Simulation summary

Calculations on AgNbWO6 (space group P-421m) with GW (G₀W₀@r²SCAN) yield a calculated E_g (direct) of 3.779 eV and an optical transition energy (median) of 7.811 eV. With PBEsol+D3(BJ), we obtain for monoclinic In2Ge2O7 (+4.5% shear, axes [001] and [010]) a calculated E_g (direct) of 2.040 eV. In experiments on unstrained In2Ge2O7 (C2/m), the band gap is 4.43 eV. Calculations on Cu4AlGa2BS8 (space group No. 5) ((001) in-plane biaxial strain of -1.5%) with HSE yield a calculated E_g (direct) of 2.851 eV. Calculations on C3ClN (space group No. 11) (pressure: 1.5 GPa) with HSE06+D3 yield a calculated E_g (direct) of 4.924 eV. Calculations on MgZnAl4O8 (space group No. 216) (pressure: 8 GPa) with N12-SX yield a calculated E_g (direct) of 7.070 eV. With TPSSh, we obtain for S (space group No. 15) ((100) in-plane biaxial strain of +1.5%) a calculated E_g (direct) of 3.159 eV. With GGA-PBEsol, we obtain for BiPb2NbO6 (space group No. 38) a calculated E_g (direct) of 1.755 eV. Calculations on RbLi3Al4H4 (space group Pm) (on the lattice of RbLi3Ga4H4) with ωB97X yield a calculated E_g (direct) of 4.742 eV.